Simulation summary

tetragonal ordered In$_{0.5}$Al$_{0.5}$P in P$\bar{4}$m2, #115, Ni on the Al site (NiAl)
functional: DFT-HSE06
shortest Ni–P bond length, q = 0: 2.30 Å
off-center distance of the Ni dopant, charge state 0: 0.02 Å
shortest Ni–P bond length, q = -1: 2.34 Å
off-center distance of the Ni dopant, charge state -1: 0.14 Å
shortest Ni–P bond length, q = -2: 2.33 Å
off-center distance of the Ni dopant, charge state -2: 0.01 Å